| Compound | Symmetry | System | Theory | Result |
|---|---|---|---|---|
| LaCuOTe | P4/nmm | holes | r²SCAN+SOC | Seebeck coefficient at 600 K (doping 1e+18 per cm³) 552 μV/K; Seebeck coefficient at 600 K (doping 1e+19 per cm³) 357 μV/K; Seebeck coefficient at 600 K (doping 1e+20 per cm³) 182 μV/K; Seebeck coefficient at 600 K (doping 1e+21 per cm³) 74 μV/K |
| Hf3 O10 Sr4 | I4/mmm, No. 139 | free carriers (electrons) | r²SCAN+SOC | Seebeck coefficient at 300 K (doping 1e+18 per cm³) -458 μV/K; Seebeck coefficient at 300 K (doping 1e+19 per cm³) -262 μV/K; Seebeck coefficient at 300 K (doping 1e+20 per cm³) -94 μV/K; Seebeck coefficient at 300 K (doping 1e+21 per cm³) -31 μV/K |